First-principles data

According to r2SCAN+U, BaSrMo2O6 in #139 has a main component Vzz of the EFG tensor at Ba of -3.63 ×10²¹ V/m², a quadrupole asymmetry parameter for barium of 0.00, a Ba quadrupolar coupling magnitude of 20.7 MHz, a maximum barium nuclear quadrupole resonance (NQR) frequency of 10.3 MHz, a main component Vzz of the EFG tensor at Sr of -1.78 ×10²¹ V/m² and a quadrupole asymmetry parameter for strontium of 0.00.
At the DFT-r2SCAN level, HfIn in #123 shows an intraband plasma frequency of 5.46 eV, a root-mean-square Fermi velocity of 6.78 ×10⁵ m/s, an interconnect figure of merit ρλ of 11.5 ×10⁻¹⁶ Ω m², an ωp,min of 4.51 eV, a maximum plasma frequency of 5.87 eV and a ρλ product along the best axis of 10.2 ×10⁻¹⁶ Ω m².
At the r2SCAN+rVV10 level, BaSr2Te3 in Immm shows a Bader volume averaged over Ba sites of 28.6 Å³, a Bader volume averaged over Sr sites of 21.2 Å³ and a Bader volume averaged over Te sites of 54.6 Å³.
According to DFT-HSE06, CeNI in #129 has a computed band gap Eg of 2.2 eV.